Calculated properties

With DFT-r2SCAN, we obtain for the 197Au Mössbauer spectrum of La4Pt3Au (Pmm2) a quadrupole splitting ΔE_Q of Au of 2.00 mm/s, a main component V_zz of the EFG tensor at Au of 18.8 ×10²¹ V/m² and an Au quadrupolar asymmetry parameter η_Q of 0.01.

With r2SCAN + SOC, we obtain for MgFePt6 (P4/mmm) a Fe orbital moment for magnetization along the c axis of 0.058 μ_B and a m_L(Fe) with spins along the a direction of 0.048 μ_B.

With DFT-r2SCAN, we obtain for La3AuGe3 (Imm2) a main component V_zz of the EFG tensor at Au of 30.3 ×10²¹ V/m², an Au quadrupolar asymmetry parameter η_Q of 0.13, an abs(C_Q) for Au of 401 MHz and a highest-frequency Au NQR line of 201 MHz.

With DFT-r2SCAN, we obtain for chalcopyrite ZnSiP2 a hole effective mass including the polaron correction of 0.45 m_e.

Calculations on the 197Au Mössbauer spectrum of ScCuAu (I4mm) with DFT-r2SCAN yield a quadrupole splitting ΔE_Q of Au of -1.90 mm/s, a main component V_zz of the EFG tensor at Au of -17.9 ×10²¹ V/m² and an Au quadrupolar asymmetry parameter η_Q of 0.00.

With DFT-r2SCAN, we obtain for SrCo2AsP (I4mm) a quadratic spin-wave dispersion coefficient of 614 meV Å² and an exchange stiffness of 3.3 pJ/m.

Calculations on zirconium in platinum at 850 K with DFT-r2SCAN yield a free energy of grain boundary segregation of -0.230 eV.

Calculations on the 197Au Mössbauer spectrum of Y3Au2Al9 (Immm) with DFT-r2SCAN yield a quadrupole splitting ΔE_Q of Au of 0.44 mm/s, a main component V_zz of the EFG tensor at Au of 3.80 ×10²¹ V/m² and an Au quadrupolar asymmetry parameter η_Q of 0.77.

Calculations on ScMnCu4Al2 (P4/mmm) with r2SCAN + SOC yield a Mn orbital moment for magnetization along the c axis of 0.006 μ_B and a m_L(Mn) with spins along the a direction of 0.006 μ_B.

Calculations on a random alloy of CuAlxFe1−xS2 (x = 0.75) (I-42d) with DFT-HSE06 yield a calculated band gap of 1.8 eV.

With r2SCAN with HSE06 band edges, we obtain for a Ti atom occupying a Nb lattice site (Ti_{Nb}) in Ca2LaNbO6 (Pc) a (0/-) thermodynamic transition level above the valence band edge of 1.19 eV and a (0/-) thermodynamic transition level below the conduction band edge of 3.92 eV.

With DFT-r2SCAN, we obtain for Sm3ONSe2 (C2/m) a formation energy from the elements of -2.5 eV atom⁻¹.

With r2SCAN + SOC, we obtain for Sr6MnO8 (Fm-3m) a Mn orbital moment for magnetization along the c axis of -0.017 μ_B and a m_L(Mn) with spins along the a direction of -0.017 μ_B.

Experiment gives Na2Ti3O7 (P21/m) an optical gap of 3.7 eV (pristine, undoped, UV-vis diffuse reflectance). With G0W0 from HSE06, we obtain for Na2Ti3O7 (P21/m) (structure from r2SCAN relaxation) a calculated band gap of 5.6 eV.

With r2SCAN + SOC, we obtain for V6MnFe (P4/mmm) a magnetocrystalline anisotropy constant of 0.0047 MJ/m³ and a magnetocrystalline anisotropy energy of 0.0004 meV per magnetic atom.

Calculations on Ca2MoO5 (C2) with DFT-r2SCAN yield an rms vibrational amplitude of calcium along a single axis at T = 298 K of 0.088 Å, an rms vibrational amplitude of molybdenum along a single axis at T = 298 K of 0.079 Å and an rms vibrational amplitude of oxygen along a single axis at T = 298 K of 0.104 Å.

Calculations on Sc4AgAu2Ga (R-3m) with DFT-r2SCAN yield a main component V_zz of the EFG tensor at Au of 0.49 ×10²¹ V/m², an Au quadrupolar asymmetry parameter η_Q of 0.00, an abs(C_Q) for Au of 6.53 MHz and a highest-frequency Au NQR line of 3.27 MHz.

Calculations on LiEu2IrO6 (P21/c) with DFT-r2SCAN yield a main component V_zz of the EFG tensor at Ir of 3.52 ×10²¹ V/m² and an Ir quadrupolar asymmetry parameter η_Q of 0.59.

With r2SCAN+rVV10, we obtain for 1L-PtSSe/1L-BiTeCl an interlayer dipole step of -0.008 eV.

In experiments on BaTiO3 (P4mm), the smallest direct gap is 3.05 eV (tetragonal, single crystal, 298 K, from k^2 extrapolation, optical absorption edge). With G0W0 from r2SCAN, we obtain for tetragonal BaTiO3 (structure from r2SCAN relaxation) a calculated E_g (direct) of 3.84 eV.

With DFT-r2SCAN, we obtain for Sc5Fe2Cu (I4/mcm) a mean spins by Hirshfeld partitioning (Fe) of 2.05 μB.

With r2SCAN + SOC, we obtain for Y2Mg2Co (C2/c) a magnetocrystalline anisotropy constant of 0.030 MJ/m³ and a magnetocrystalline anisotropy energy of 0.022 meV per magnetic atom.

With DFT-r2SCAN, we obtain for Sr5Ge2As (I4/mcm) a closest Ge–Ge contact distance of 2.66 Å, a first-neighbor distance r(Sr–Ge) of 3.25 Å and a first-neighbor distance r(Sr–As) of 3.44 Å.

With r2SCAN with HSE06 band edges, we obtain for a Mg atom occupying a Ga lattice site (Mg_{Ga}) in ZnGaAlO4 (Imma) (growth conditions most conducive to defect formation) (remark: further charges may be stable) a formation energy ΔE_f with the Fermi level at the center of the bandgap of 0.33 eV.